1. near-interface Si dangling bond (back bonds: 2 N, 1 O) in Si₂N₂O on Si(001), 3.5 Å into the amorphous Si2N2O from interface 1, total charge 0, reaction: Si• + HCl → Si-Cl + H: r2SCAN + harmonic transition-state theory (remark: one path at one site in one model; an end point may not be fully relaxed; more than one step, with one saddle converged; the products have a lower arrangement; only H's modes are counted; no tunnelling; not checked against measurements) KIE (k_H/k_D) of the reverse reaction at 125 °C 1.4, KIE (k_H/k_D) of the reverse reaction at 400 °C 1.4
2. amorphous In-Ga-Zn oxide (In:Ga:Zn = 1:3:2), H atom (of a hydroxyl; nearest O at 0.973 and 2.19 Å; its O has Ga at 1.86 Å (which has 4 O), In at 2.13 Å (5 O)) at interstitial H (charge +1; as a hydroxyl; nearest metals Ga at 2.3 Å, Zn at 2.7 Å, In at 2.7 Å, Ga at 2.9 Å and In at 2.9 Å): DFT (r2SCAN) (remark: such values missed their lab check, which had only other elements; a learned potential made the glass) quadrupolar coupling C_Q(²H) 0.272 MHz, η_Q 0.07
3. unsupported 6-cation-layer HfO₂ (101) slab cleaved from the tetragonal P42/nmc phase, indexed on a 3.6 × 3.6 × 5.2 Å cell, bare, doped with 1 La for Hf and 1 interstitial H per 45 Å² cell, dopants in the second cation layer: PBEsol on r2SCAN+rVV10 geometries (remark: the same calculation in r2SCAN+rVV10 missed its lab check; the doped film is only metastable; the doped film is only metastable with the dopants in the middle) La segregation energy with respect to the middle of the slab (negative values favour segregation) -0.831 eV per La
4. Ti₂CN (I4₁/amd, No. 141), bound H–vacancy pair, with the vacancy on the Ti site,, H neighboring 1 C, incl. Ti vacancy formation, μ_H from H₂(g), μ_Ti from pure Ti: RPBE on rescaled r2SCAN geometries (remark: not checked against measurements) E_sol (no ZPE) 5.06 eV, dissolution energy with r2SCAN zero-point correction 5.16 eV
5. θ-aluminium oxide, nearest-neighbor V_Al–V_O pair, charge 0, spin 1/2, on the Al site with 4 O at a mean 1.77 Å and the O site with 3 Al at a mean 1.83 Å, about Cs symmetry, nucleus: Al with 4 O at 1.75 to 1.80 Å, 4.32 Å from the atom with the most spin, mean of 2 alike: r2SCAN on HSE06 geometries quadrupole coupling constant C_Q(²⁷Al) 5.28 MHz, Voronoi spin population of the atom 0.000 electrons
6. unsupported ultrathin film of rutile-phase SnO₂ (P42/mnm) consisting of 6 cation planes parallel to (101), surface loading of 1 NH₃ for every 27 Å² of each face: r2SCAN+rVV10 (remark: the same calculation in HSE06 missed its lab check; sensitive to the arrangement of H; the k-mesh can miss a band edge) ionisation potential from the bulk valence band maximum averaged over the two faces 5.32 eV
7. clean, 2×1-reconstructed (001) face of silicon, band of the Sb-H stretch of SbH2 bonded to Si (the lower in wavenumber of 2 such; one mode per cell) at the reacting site after the step SbH3(g) → SbH2* + H* (at the two atoms of one dimer (bare Si and bare Si)), slab model with a cell area of 2.4 nm²: DFT (PBEsol) (remark: not checked against measurements; the product may have lower forms; rough, from few k-points) absolute IR intensity A per cell (E ∥ surface, both directions summed) 7.6 km/mol
8. AcOOH-mediated oxidation of the silicon model compound SiH₂(OH)–SiH(SiH₃)₂ at its Si–Si bond in water, 3 more waters included explicitly, 1 mol dm⁻³ etchant, oxidation proceeds stepwise: ωB97M-V/C-PCM//B3LYP-D4 (remark: this method missed its lab check) Gibbs free energy of activation ΔG‡ at 25 °C for the greatest climb from the reactants or any previously reached minimum 89.3 kJ mol⁻¹, log₁₀(k_TST/s⁻¹) per bond (25 °C, [etchant] = 1 M) -2.9
9. beta-gallia, nearest-neighbor F_O–Hᵢ pair, charge 0, at a 3-fold site of O, C1 symmetry, local vibrational mode: the 2nd highest of 3, mainly a stretch of Ga-H: DFT (r2SCAN) harmonic vibrational frequency 1341 cm-1, wavenumber ν̃ in the harmonic approximation for ²H on the defect's H site 982 cm-1
10. reaction Ta((CH3)3CNH)N* → Ta((CH3)3CN)N* + H* on N-terminated ε-TaN(10-11): harmonic transition-state theory on r2SCAN+rVV10//rev-vdW-DF2 (remark: the same calculation in rev-vdW-DF2 missed its lab check on barriers; the barrier may be too low, as DFT didn't follow the whole path) log10 of the forward rate constant in s⁻¹ at 200 °C 4.1, log10 of the forward rate constant in s⁻¹ at 300 °C 5.8, log10 of the forward rate constant in s⁻¹ at 400 °C 7.0, log10 of the reverse rate coefficient in s⁻¹ per surface site at 300 °C, for unit coverages of the reacting species -2.1
11. formation of NH₂* and HCl* from NH₃* and Cl* on the Si-terminated (011) facet of PtSi (unit cell with b < a < c): r2SCAN+rVV10//rev-vdW-DF2 (remark: the same calculation in rev-vdW-DF2 missed its lab check) activation barrier with respect to the separately adsorbed reactants 1.55 eV
12. substitutional Si at the Hf site in an amorphous HfO₂ stack between W(110) electrodes with 6.2 extra O/nm², in a-HfO₂, 3.2 Å from the outermost atomic plane of the electrode at interface 1, coordinated by 7 O, 8.8×10¹³ cm⁻²: hybrid DFT (HSE06) (remark: one site in one model; includes a wider rearrangement of the stack; only its sign was checked against measurements) ΔΦ_B,n (> 0 when the effective work function increases) 0.02 eV